VPd6Cu2 (#12) by r²SCAN => EFG Vzz (V) 1.42 ×10²¹ V/m², quadrupole asymmetry parameter for vanadium 0.71, magnitude of CQ(V) 1.79 MHz, maximum vanadium nuclear quadrupole resonance (NQR) frequency 0.362 MHz, EFG Vzz (Cu) -1.69 ×10²¹ V/m², quadrupole asymmetry parameter for copper 0.17
C13H11NOS (#4) by r2SCAN+rVV10 => average Bader volume per C atom 10.1 Å3, average Bader volume per H atom 6.1 Å3, average Bader volume per O atom 18.5 Å3, average Bader volume per N atom 13.7 Å3, average Bader volume per S atom 24.7 Å3
Tl2PbV3F12 (C2/m) by r2SCAN+U => EFG Vzz (Tl) -9.86 ×10²¹ V/m², quadrupole asymmetry parameter for thallium 0.20, EFG Vzz (Pb) -15.2 ×10²¹ V/m², quadrupole asymmetry parameter for lead 0.97
Pd7Bi2 (#136) by r²SCAN => DOS at the Fermi level 0.50 per eV per atom